CoNi4Ag3 intermetallic [Cmmm, no. 65] was studied in PET-OMat-S (machine-learned potential) (remark: doubtful: the cell and its end members may not have kept one structure), where its energy of mixing ΔE_mix (reference states: Ni5Ag3 and Co5Ag3, both in space group Cmmm) equals -6.172 meV per atom.
The (100) surface plane of palladium silver fluoride PdAg2F5 [C2/c, no. 15] (10.0 Å thick) was studied in SevenNet-l3i5+D3(BJ) (machine-learned potential), where its specific surface energy equals 0.3 J m-2.